Calculated properties

According to the Boltzmann equation for a metal (r2SCAN, scaled by Ziman's formula, with PBEsol's spin-orbit correction), tetragonal ordered Ta2.5Nb0.5Re2 in P4/mmm (spin-orbit: if heavy) has a phonon-limited resistivity at 77 K by Ziman's formula in r2SCAN, with any correction for spin-orbit coupling of 0.63 μΩ cm.
At the the Boltzmann equation for a metal (on r2SCAN's electron-phonon coupling, with PBEsol's spin-orbit correction) level, tetragonal PdAgAu in I41/amd (spin-orbit: if heavy) shows a phonon-limited resistivity at 300 K in r2SCAN, with any correction for spin-orbit coupling of 3.71 μΩ cm, a phonon-limited resistivity at 300 K along the best direction in r2SCAN, with any correction for spin-orbit coupling of 3.36 μΩ cm, a ratio of the highest to the lowest resistivity by direction in r2SCAN, with any correction for spin-orbit coupling of 1.39, a mean free path of electrons at 300 K in r2SCAN, with any correction for spin-orbit coupling of 43.8 nm, a Drude lifetime of the electrons at 300 K of 47.9 fs and a resistivity at 300 K of a square wire 8 nm wide in r2SCAN, with any correction for spin-orbit coupling of 23.2 μΩ cm.
At the rev-vdW-DF2 level, monoclinic Na6Pd3TeS5 in Cm shows a calculated band gap of 0.20 eV.
According to hybrid DFT (HSE06), LuYO3 in P63/mmc has a calculated least direct gap of 4.81 eV.